First-principles data

We ran PBE on Rh4Ru3 [C2/m, #12] and found that its heat of formation is 0.02 eV per atom. When zirconium tetrachloride [P2/c, #13] is calculated with optB88-vdW, the heat of formation is -2.21 eV per atom. When it is measured, the formation enthalpy is -230 kcal/mol (298 K). When zirconium disilicide [Cmcm, #63] is calculated with PBE (remark: doubtful: it includes the strain energy of another functional's geometry), the heat of formation is -0.67 eV per atom. In experiments on it, the formation enthalpy is -159 kJ/mol, or -0.549 eV/atom (C49, 298 K). We ran PBEsol on Ta4Rb3KO12 [Cm, #8] and found that its heat of formation is -2.70 eV per atom.